crystal, space group, case, method, remark, result
Ag2ZnGeS2Te2, "Fmm2, no. 42", -, r2SCAN, without LO-TO splitting, highest-frequency Γ mode without LO–TO splitting 311 cm^-1
CdIr2Ge2, I4/mmm, -, r2SCAN, without LO-TO splitting, highest-frequency Γ mode without LO–TO splitting 330 cm^-1
ZrRh2, "Fd-3m, no. 227", using the ZrCo2 cell parameters, LDA, -, density of electronic states g(E) within roughly 0.2 eV on either side of the Fermi level 0.859 states/eV per atom
NaAuS2, "P4/mbm, no. 127", -, PBEsol, without LO-TO splitting, highest-frequency Γ mode without LO–TO splitting 330 cm^-1